Computed values

Pb3Hf5O (space group P63/mcm, #193) was studied in DFT (PBEsol), where its density equals 14.54 g/cm³ and its states at Fermi level equals 0.54 per eV per atom.
NbCs2O3F (space group Amm2, #38) was studied in r2SCAN+rVV10, where its density equals 5.52 g/cm³, its energy above competing phases equals 55 meV/atom and its cohesive energy equals 5.30 eV/atom.
Pt2TeBr2 (space group I-4m2, #119) (temperature: 300, carriers: electrons, doping: 19) was studied in r2SCAN's bands with HSE06's correction to the gap (with spin-orbit coupling), where its calculated band gap with spin-orbit coupling equals 1.83 eV.
TaBiSrBaO6 (space group P21, #4) (temperature: 300, carriers: holes, doping: 19) was studied in r2SCAN's bands with HSE06's correction to the gap (with spin-orbit coupling), where its calculated band gap with spin-orbit coupling equals 3.51 eV.
IrSbAs (space group P21/c) was studied in r2SCAN meta-GGA, where its static permittivity equals 26.
PbF4 (space group I4/mmm) was studied in r2SCAN+rVV10, where its density equals 6.66 g/cm³, its energy above competing phases equals 33 meV/atom and its cohesive energy equals 3.40 eV/atom. As measured, it has a density of 6.7 g/cm³ (293 K) and a cohesive energy of 3.02 eV per atom (heats of formation).
As2Te2S (space group R-3m, #166) was studied in vdW-DF-cx, where its energy of formation equals -0.1 eV/atom.
AlGaSr (space group P-6m2, #187) was studied in DFT (PBEsol), where its phonon-limited resistivity at 300 K along the best direction equals 26.55 μΩ cm, its ratio of the highest to the lowest resistivity by direction equals 2.14 and its resistivity at 300 K of a square wire 8 nm wide equals 43.5 μΩ cm.